Computed values

Task: estimate the HSE06+D3(BJ) result for an O vacancy near the interface of amorphous Al$_{2}$O$_{3}$ on monolayer MoS$_{2}$ (3-coordinate site (bonded to Al) in a-Al$_{2}$O$_{3}$, 3.8 Å away from interface 2, electron chemical potential at the single-layer MoS$_{2}$ VBM, O$_{2}$ molecules as reservoir) (remark: one site in one model; not checked against measurements).
Answer: E$_{f}$ (q = 0) 6.64 eV

Task: estimate the rev-vdW-DF2 result for SiBr$_{2}$Cl* on Mo$_{3}$Si(110) (Si-terminated) with 11.8 O per nm² pre-adsorbed (A = 1.35 nm²) (remark: this method missed its lab check on clean surfaces; the surface itself rearranges; the layer rearranges into a higher form than its reference, and a lower one may exist; the layer has a lower arrangement that the search missed).
Answer: energy of formation from HCl(g), SiH$_{4}$(g), HBr(g) and H$_{2}$(g) -3.24 eV and change in adsorption energy relative to the clean surface (positive = weaker binding) 0.74 eV

Task: estimate the RPBE//rev-vdW-DF2 result for CH* on NbSi$_{2}$(10-12) (Si-terminated) with 2.0 N per nm² pre-adsorbed (A = 1.53 nm²) (remark: the same calculation in rev-vdW-DF2 missed its lab check on clean surfaces; the surface itself rearranges; the search may have missed a lower arrangement of the layer).
Answer: formation energy relative to CH$_{4}$(g) and H$_{2}$(g) 1.17 eV and change in adsorption energy relative to the clean surface (positive = weaker binding) 0.05 eV

Q: What does HISS give for O interstitial near the amorphous Al$_{2}$O$_{3}$/amorphous In$_{3}$GaZn$_{2}$O$_{8}$ interface (6.2 Å into the amorphous In3GaZn2O8 from interface 2, bonded to 1 In + 2 O at charge +2, bonded to 2 In + 1 Zn at charge -2, Fermi level at the VBM of amorphous In3GaZn2O8, against O2 molecules) (remark: one site in one model; the defect moves or rebonds away from this site; not converged with the cell's size; its depth differs with its charge; not checked against measurements)?
A: The E$_{f}$ (q = -2) is 4.94 eV.